A configurationally random alloy of Y0.25La0.75B6 (Pm-3m) was studied in DFT-r2SCAN, where its mean nearest neighbour distances (Y–B) equals 3.03 Å and its mean nearest neighbour distances (La–B) equals 3.04 Å.